Computed values

Heusler TiNi2Ga (Fm-3m) | N12 | DOS near EF (about ±0.2 eV): 0.860 states/eV per atom | Fermi velocity averaged over the Fermi surface: 2.660 10⁵ m/s